DFT results

## SnSi2Ge3 (Cmc21)
r2SCAN meta-GGA results
N(E) within ~0.4 eV of EF: 0.086 states/eV per atom

## Hf3Co (Cmcm), Rh substituting for Co, 25% Rh
HSE06 hybrid DFT results
N(E) within ~0.4 eV of EF: 0.814 states/eV per atom

## cubic Ti4As3 (I-43d), substitutional manganese on the titanium site, site fraction 1/16
r2SCAN meta-GGA results
N(E) within ~0.4 eV of EF: 0.710 states/eV per atom
spin polarisation of the electronic states near the Fermi level: -3.23 %
M_tot per cell: 4.015 Bohr magnetons
maximum local spin moment: 3.790 Bohr magnetons

## monoclinic ordered Sn0.125Ge0.75Si0.125 (Cm), neutral missing germanium atom (site 1 of 12), simulation box of 32 atoms
r2SCAN meta-GGA results
N(E) within ~0.4 eV of EF: 0.148 states/eV per atom

## tetragonal YPt9Ga2 (P4/mmm), neutral missing platinum atom (site 4 of 4), simulation box of 24 atoms
HSE06 hybrid DFT results
N(E) within ~0.4 eV of EF: 0.458 states/eV per atom

## tetragonal Nb8NiPt3 (I4mm)
HISS results
N(E) within ~0.4 eV of EF: 0.637 states/eV per atom
formation energy referenced to the P4/nmm phases of Nb2Pt and Nb2Ni: -2.519 meV/atom

## hexagonal TaWIr6 (P-6m2), neutral hydrogen in an interstitial position, simulation box of 24 atoms
DFT (PBEsol) results
N(E) within ~0.4 eV of EF: 0.448 states/eV per atom

## cubic NpS (Pm-3m)
DFT (PBEsol) results
N(E) within ~0.4 eV of EF: 2.308 states/eV per atom
spin polarisation of the electronic states near the Fermi level: 82.93 %
maximum local spin moment: 3.817 Bohr magnetons
experimental value: NpS (Fm-3m): ordered moment = 0.9 μB (for Np, 4.2 K)

## hexagonal Pt2Sn3 (P63/mmc), substitutional aluminum on the tin site (10-fold site), x_Al = 4.17%
DFT (PBEsol) results
N(E) within ~0.4 eV of EF: 0.321 states/eV per atom

## tetragonal Pd2AuSn (P4/mmm), neutral missing tin atom, simulation box of 32 atoms
HSE06 hybrid DFT results
N(E) within ~0.4 eV of EF: 0.325 states/eV per atom

## HfTiN2 (R-3m), C substituting for N, 1 in 14
OFR2 results
N(E) within ~0.4 eV of EF: 0.381 states/eV per atom

## La6AsP2Se3 (C2/m), neutral As interstitial, 36-atom cell
DFT-LDA results
N(E) within ~0.4 eV of EF: 0.342 states/eV per atom

## PdAuSn (I4mm), Cu substituting for Au, 1 in 9
HISS results
N(E) within ~0.4 eV of EF: 0.280 states/eV per atom

## Sr3Ti2RhO9 (P-3m1), Bi substituting for Ti, 1 in 6
r2SCAN meta-GGA results
N(E) within ~0.4 eV of EF: 0.220 states/eV per atom
spin polarisation of the electronic states near the Fermi level: -51.25 %
M_tot per cell: 2 Bohr magnetons
maximum local spin moment: 0.366 Bohr magnetons

## tetragonal Hf2Co6B (P4/mmm), neutral hafnium-on-cobalt antisite defect (13-fold site), simulation box of 36 atoms
DFT (PBEsol) results
N(E) within ~0.4 eV of EF: 0.782 states/eV per atom
spin polarisation of the electronic states near the Fermi level: -25.01 %
M_tot per cell: 6.057 Bohr magnetons
maximum local spin moment: 0.508 Bohr magnetons

## tetragonal BaAg2Ge2 (I4/mmm)
AM05 results
N(E) within ~0.4 eV of EF: 0.371 states/eV per atom